r²SCAN gives a Zn atom (neighbours O at 1.93, 1.97, 2.09 and 2.19 Å; H at 1.82 Å; nearest metal In at 2.95 Å; 1.82 Å from the defect) at interstitial H (charge -1; as H on metal; nearest metals Zn at 1.8 Å, In at 2.0 Å, In at 2.4 Å, Ga at 2.7 Å and Ga at 2.7 Å) in a-InGaZnO4 model prepared by cooling at 3 K/ps (remark: not checked against measurements; a learned potential made the glass; usually not the lowest form at this charge; without the cell's charged background, about 0.2 eV higher per unit of positive charge; with the core hole its sign may differ) an initial-state Zn 1s binding energy relative to the average for zinc in the defect-free film of 0.03 eV and an initial-state Zn 1s core-level binding energy shift relative to the same atom in the defect-free structure of -0.11 eV.
r²SCAN gives a Zn atom (bonded to 4 O; 3.78 Å from the defect) at an O vacancy holding one H (charge +1; as H on metal; the missing O was bonded to 3 In and 1 Ga; nearest metals Ga at 1.8 Å, In at 2.2 Å, In at 2.3 Å, In at 2.3 Å and In at 3.4 Å) in amorphous In-Ga-Zn-O (In:Ga:Zn = 5:1:3) (remark: not checked against measurements; a learned potential made the glass; without the cell's charged background, about 0.2 eV higher per unit of positive charge; with the core hole its sign may differ) an initial-state Zn 1s binding energy relative to the average for zinc in the defect-free film of 0.28 eV and an initial-state Zn 1s core-level binding energy shift relative to the same atom in the defect-free structure of 0.05 eV.
r²SCAN predicts that a Zn atom (bonded to 4 O; 2.88 Å from the defect) at an O vacancy holding two H (charge +2; as one H on metal and a hydroxyl; the missing O was bonded to 2 In and 1 Ga; nearest metals Ga at 1.7 Å, In at 2.1 Å, Zn at 3.2 Å, In at 3.3 Å and Zn at 3.4 Å) in amorphous In-Ga-Zn oxide (In:Ga:Zn = 5:1:6) (remark: not checked against measurements; a learned potential made the glass; without the cell's charged background, about 0.2 eV higher per unit of positive charge; with the core hole its sign may differ) has an initial-state Zn 1s binding energy relative to the average for zinc in the defect-free film of -0.09 eV and an initial-state Zn 1s core-level binding energy shift relative to the same atom in the defect-free structure of 0.06 eV.
r²SCAN gives a Zn atom (bonded to 4 O; 2.51 Å from the defect) at interstitial H (charge -1; as H on metal; nearest metals Ga at 1.6 Å, Zn at 2.5 Å, Ga at 2.7 Å, In at 2.9 Å and In at 3.3 Å) in amorphous In-Ga-Zn-O (In:Ga:Zn = 1:4:1) (remark: not checked against measurements; a learned potential made the glass; usually not the lowest form at this charge; without the cell's charged background, about 0.2 eV higher per unit of positive charge; with the core hole its sign may differ) an initial-state Zn 1s binding energy relative to the average for zinc in the defect-free film of -0.15 eV and an initial-state Zn 1s core-level binding energy shift relative to the same atom in the defect-free structure of 0.09 eV.
r²SCAN gives a Zn atom (with a share of the trapped electrons; neighbours O at 2.01, 2.05 and 2.05 Å; nearest metal Zn at 2.45 Å; 4.82 Å from the defect) at interstitial H (charge -1; as a hydroxyl; nearest metals Zn at 2.3 Å, Zn at 2.5 Å, Zn at 2.6 Å, In at 2.7 Å and Zn at 3.0 Å) in amorphous In-Zn-O with In:Zn = 1:3 (remark: not checked against measurements; a learned potential made the glass; it may ionize in a larger cell; metals trap two of the electrons, and in HSE06 such forms are almost never as stable as charge +1; without the cell's charged background, about 0.2 eV higher per unit of positive charge; with the core hole its sign may differ) an initial-state Zn 1s binding energy relative to the average for zinc in the defect-free film of 0.38 eV and an initial-state Zn 1s core-level binding energy shift relative to the same atom in the defect-free structure of 0.07 eV.
r²SCAN predicts that a Zn atom (neighbours O at 1.92, 1.97 and 2.00 Å; H at 1.75 Å; nearest metal In at 2.78 Å; 1.75 Å from the defect) at an O vacancy holding one H (charge +1; as H on metal; the missing O was bonded to 2 In and 2 Zn; nearest metals Zn at 2.0 Å, Zn at 2.1 Å, In at 2.1 Å, In at 2.4 Å and Zn at 3.4 Å) in amorphous In-Zn-O with In:Zn = 1:2 (remark: not checked against measurements; a learned potential made the glass; without the cell's charged background, about 0.2 eV higher per unit of positive charge; with the core hole its sign may differ) has an initial-state Zn 1s binding energy relative to the average for zinc in the defect-free film of 0.92 eV and an initial-state Zn 1s core-level binding energy shift relative to the same atom in the defect-free structure of 0.64 eV.
r²SCAN predicts that a Zn atom (bonded to 4 O; 3.00 Å from the defect) at interstitial H (charge -1; as H on metal; nearest metals Zn at 1.7 Å, Zn at 1.9 Å, Zn at 2.3 Å, Zn at 2.8 Å and Zn at 3.0 Å) in amorphous Ga-Zn oxide (Ga:Zn = 1:1) (remark: not checked against measurements; a learned potential made the glass; usually not the lowest form at this charge; includes a lasting rearrangement of the glass; without the cell's charged background, about 0.2 eV higher per unit of positive charge; with the core hole its sign may differ) has an initial-state Zn 1s binding energy relative to the average for zinc in the defect-free film of -0.22 eV and an initial-state Zn 1s core-level binding energy shift relative to the same atom in the defect-free structure of -0.03 eV.
r²SCAN predicts that a Zn atom (bonded to 3 O and 1 H; to 4 O without the defect; 1.87 Å from the defect) at an O vacancy holding two H (charge +2; as one H on metal and a hydroxyl; the missing O was bonded to 1 Ga and 3 Zn; nearest metals Ga at 1.9 Å, Zn at 1.9 Å, Zn at 2.1 Å, Zn at 2.8 Å and Zn at 3.3 Å) in amorphous Ga-Zn-O with Ga:Zn = 1:2 (remark: not checked against measurements; a learned potential made the glass; without the cell's charged background, about 0.2 eV higher per unit of positive charge; with the core hole its sign may differ) has an initial-state Zn 1s binding energy relative to the average for zinc in the defect-free film of 0.89 eV and an initial-state Zn 1s core-level binding energy shift relative to the same atom in the defect-free structure of 0.93 eV.